{"compound": "CoIrGeSi3", "space_group": "R3m", "method": "MACE-MPA-0 (machine-learned potential)", "shear modulus (VRH average) [GPa]": 34.43, "Young's modulus (Voigt–Reuss–Hill average) [GPa]": 96.69, "C11 [GPa]": 208.7, "C12 [GPa]": 141.9, "C13 [GPa]": 149.9, "C33 [GPa]": 215.3}
{"compound": "K2GeCl6", "space_group": "No. 87", "method": "PBEsol+D3", "remark": "doubtful", "shear modulus (VRH average) [GPa]": 11.27, "Young's modulus (Voigt–Reuss–Hill average) [GPa]": 28.87, "C11 [GPa]": 39.83, "C12 [GPa]": 9.81, "C13 [GPa]": 16.70}
{"compound": "AlCo2Zr", "space_group": "No. 225", "method": "PET-OMat-S (machine-learned potential)", "shear modulus (VRH average) [GPa]": 75.97, "Young's modulus (Voigt–Reuss–Hill average) [GPa]": 195.9, "C11 [GPa]": 245.2, "C12 [GPa]": 110.3, "C44 [GPa]": 82.23, "Poisson's ratio from the Hill-averaged bulk and shear moduli": 0.290}
{"compound": "Cu4Pd", "space_group": "No. 12", "method": "SevenNet-l3i5 (machine-learned potential)", "shear modulus (VRH average) [GPa]": 38.55, "Young's modulus (Voigt–Reuss–Hill average) [GPa]": 106.7, "Poisson's ratio from the Hill-averaged bulk and shear moduli": 0.385, "polycrystalline longitudinal elastic wave velocity v_l [km s⁻¹]": 4.655, "polycrystalline shear wave velocity [km s⁻¹]": 2.016, "Debye characteristic temperature from elastic data [K]": 291.1}
{"compound": "InSr", "space_group": "No. 166", "system": "started as R-3m", "method": "PET-OMAD-S (machine-learned potential)", "shear modulus (VRH average) [GPa]": 19.91, "Young's modulus (Voigt–Reuss–Hill average) [GPa]": 47.77, "C11 [GPa]": 54.62, "C12 [GPa]": 18.95, "C13 [GPa]": 15.74, "C33 [GPa]": 35.07}
{"compound": "Zr3Hf3GeSi2", "space_group": "No. 189", "method": "PET-OMat-S (machine-learned potential)", "shear modulus (VRH average) [GPa]": 59.00, "Young's modulus (Voigt–Reuss–Hill average) [GPa]": 153.6, "C11 [GPa]": 206.7, "C12 [GPa]": 90.96, "C13 [GPa]": 101.3, "C33 [GPa]": 166.2}
{"compound": "Pt6TiAg", "space_group": "No. 123", "method": "PET-MAD-S 1.6 (machine-learned potential)", "shear modulus (VRH average) [GPa]": 71.65, "Young's modulus (Voigt–Reuss–Hill average) [GPa]": 190.9, "C11 [GPa]": 265.3, "C12 [GPa]": 151.8, "C13 [GPa]": 150.0, "C33 [GPa]": 273.9}
{"compound": "Ni5Co4Cu3", "space_group": "No. 25", "method": "EAM (force field)", "shear modulus (VRH average) [GPa]": 73.35, "Young's modulus (Voigt–Reuss–Hill average) [GPa]": 192.1, "Poisson's ratio from the Hill-averaged bulk and shear moduli": 0.310, "polycrystalline longitudinal elastic wave velocity v_l [km s⁻¹]": 5.468, "polycrystalline shear wave velocity [km s⁻¹]": 2.871, "Debye characteristic temperature from elastic data [K]": 427.3}
{"compound": "Zn2Au2LaMg", "space_group": "No. 12", "method": "SevenNet-l3i5 (machine-learned potential)", "shear modulus (VRH average) [GPa]": 15.18, "Young's modulus (Voigt–Reuss–Hill average) [GPa]": 42.66, "Poisson's ratio from the Hill-averaged bulk and shear moduli": 0.405}
{"compound": "ordered Ge1.5Si1.5C2", "space_group": "No. 160", "method": "SevenNet-l3i5 (machine-learned potential)", "shear modulus (VRH average) [GPa]": 37.94, "Young's modulus (Voigt–Reuss–Hill average) [GPa]": 102.9, "C11 [GPa]": 235.8, "C12 [GPa]": 101.8, "C13 [GPa]": 60.80, "C33 [GPa]": 176.2}
{"compound": "V2NbMoC3", "space_group": "No. 160", "method": "MACE-MPA-0 (machine-learned potential)", "shear modulus (VRH average) [GPa]": 110.0, "Young's modulus (Voigt–Reuss–Hill average) [GPa]": 292.8, "C11 [GPa]": 464.3, "C12 [GPa]": 188.9, "C13 [GPa]": 218.1, "C33 [GPa]": 425.3}
{"compound": "InNa2BO4", "space_group": "No. 82", "method": "SevenNet-l3i5 (machine-learned potential)", "shear modulus (VRH average) [GPa]": 31.02, "Young's modulus (Voigt–Reuss–Hill average) [GPa]": 82.62, "C11 [GPa]": 155.6, "C12 [GPa]": 42.53, "C13 [GPa]": 74.55, "C33 [GPa]": 78.01}